Computed values

MnCd<sub>4</sub>Se<sub>2</sub>Te<sub>3</sub> (space group Imm2)
functional: HISS
remark: not the ground state
magnetic moment: 0.50 μB/atom

Ca3Hf2O7 (space group I4/mmm)
functional: PBEsol
electron effective mass: 0.51 m_e

RhMgAgH<sub>6</sub> (space group F-43m)
functional: PBEsol
calculated smallest direct gap: 3.042 eV

KCl<sub>2</sub>F (space group P4/mmm)
functional: PBEsol
electron effective mass: 0.50 m_e

strontium zincate (space group R-3m), (10-10) biaxial strain, ε = -1%
functional: r2SCAN
strain normal to the (10-10) plane: 1.065 %

BiYNa<sub>2</sub>Te<sub>2</sub>Se<sub>2</sub> (space group P2/m)
functional: HSE06
mean distance from Se to its 6 nearest neighbours: 3.104 Å
mean distance from Te to its 6 nearest neighbours: 3.095 Å

In<sub>4</sub>NAs<sub>2</sub>Sb (space group R3m)
functional: MS-PBEl
density of states within about 0.2 eV of the Fermi level: 0.104 states/eV per atom

Na<sub>6</sub>S<sub>2</sub>Se (space group I4/mmm)
functional: HISS
volume: 24.0 Å³/atom

CuK<sub>4</sub>CsO<sub>2</sub>Se (space group P4/mmm), ε_[001] = -0.75%, uniaxial
functional: r2SCAN
mean transverse strain: 0.194 %

CdPdAu6 (space group I4/mmm)
functional: PET-OMat-S (machine-learned potential)
lowest optical phonon at the zone centre (negative if imaginary): 47.18 cm⁻¹

A15 AuV<sub>3</sub> (space group Pm-3n), (001) biaxial strain, ε = -1.2%
functional: HSE06
energy relative to the unstrained cell: 6.628 meV/atom
mean in-plane stress, positive in tension: -6.501 GPa

CuAu-type PtNi
functional: PET-OMat-S (machine-learned potential)
volume: 13.3 Å³/atom

Be<sub>3</sub>Zn<sub>3</sub>Se<sub>5</sub>Te (space group P3m1)
functional: evGW@r²SCAN
calculated smallest direct gap: 3.491 eV

Li<sub>6</sub>S<sub>2</sub>Se (space group I4/mmm), (001) biaxial strain, ε = -1.5%
functional: r2SCAN
energy relative to the unstrained cell: 2.133 meV/atom
mean in-plane stress, positive in tension: -1.439 GPa

RbICl (space group P-1)
functional: r²SCAN+D3(BJ)
remark: doubtful: it includes the strain energy of another functional's geometry
formation energy: -1.64 eV/atom

AgCoMg<sub>2</sub> (space group P4/mmm)
functional: PET-OMAD-S (machine-learned potential)
shear modulus (Hill average): 35.36 GPa
Young's modulus (Hill average): 92.66 GPa
elastic constant C11: 122.7 GPa
elastic constant C12: 58.54 GPa
elastic constant C13: 74.14 GPa
elastic constant C33: 83.57 GPa